Simulation summary

[r2SCAN] Hg1 La1 O1 P1 [No. 129] (remark: without LO-TO splitting): highest-frequency Γ mode without LO–TO splitting = 410 1/cm
[r2SCAN] Au1 Cu1 Rb2 Se2 [No. 12], +1% [001] uniaxial strain: average volume per atom = 34.5 Å3/atom
[HSE06+D3] body-centered cubic tellurium(VI) fluoride (remark: doubtful: two programs disagree under rev-vdW-DF2): average volume per atom = 18.3 Å3/atom
[HISS] Bi1 Li3 Te4 [No. 65]: theoretical bandgap = 0.00 eV
[HISS] ordered V₃Mo₀.₅W₁.₅ [No. 38]: average volume per atom = 13.9 Å3/atom
[HSE06] Al2 As3 In3 P2 [No. 44], under +1.5% shear between [100] and [001]: theoretical bandgap = 1.46 eV
[SevenNet-0 (machine-learned potential)] ordered Mg₀.₂Zn₀.₈O [No. 166]: bulk modulus B = 171 GPa
[v2-sregTM] Bi1 In1 S6 Sb2 [No. 8]: m_e* = 0.35 m0
[GAM] Al5 Co4 Si3 [No. 215]: average volume per atom = 13.7 Å3/atom
[vdW-DF3-opt2] Ba3HfZr2O9 [P-3m1]: average volume per atom = 14.8 Å3/atom
[HSE12s] Se6 Ti2 Zr1 [No. 164], -3.6% [11̄00] uniaxial strain: D(E) averaged from about 0.2 eV below to about 0.2 eV above E_F = 0.057 states/eV per atom
[PBEsol] Al2 N1 P1 [No. 26], -1.5% [010] uniaxial strain: theoretical direct band gap = 0.717 eV
[N12] CdSnPAs [I212121], +2% biaxial strain in the (100) plane: theoretical bandgap = 0.00 eV
[LDA] Al1 I4 Y1 [No. 12]: ΔE_f = -1.36 eV atom⁻¹
[PET-OMAD-S (machine-learned potential)] Be1 Pb1 Sb2 [No. 122], biaxially strained by +1% in the (100) plane: energy difference ΔE with respect to the unstrained lattice = 1.002 meV per atom, avg. in-plane stress (+ = tension) = 0.555 GPa
[r2SCAN] Be2 Cd1 Te4 Zn1 [No. 156]: average volume per atom = 27.1 Å3/atom